[transition-state theory on HSE06-D3(BJ)//r2SCAN+rVV10 with a ωB97M-V cluster correction] α-cristobalite SiO₂(101) surface with 4.9 single silanol groups/nm², reaction O-Y(MeCp)2* + H2O → O-Y(MeCp)(OH)* + MeCpH (co-reactant's ligand exchange; following O-H* + Y(MeCp)3 → O-Y(MeCp)2* + MeCpH; the grafted Y is bonded to one O and one OH of the surface), 1.63 nm² cell (remark: r2SCAN+rVV10 missed its lab check on barriers; the products lie above the transition state): log10 of the rate of crossing the barrier in s⁻¹ (from the gas at 1 Torr, per free site, 200 °C) = 1.4, log10 of the rate of crossing the barrier in s⁻¹ (from the gas at 1 Torr, per free site, 300 °C) = 1.6, log10 of the rate of crossing the barrier in s⁻¹ (from the gas at 1 Torr, per free site, 400 °C) = 1.7, log10 of the rate constant of crossing the barrier in s⁻¹ (from the adsorbed state, 100 °C) = -1.2, log10 of the rate constant of crossing the barrier in s⁻¹ (from the adsorbed state, 200 °C) = 1.6, log10 of the rate constant of crossing the barrier in s⁻¹ (from the adsorbed state, 300 °C) = 3.5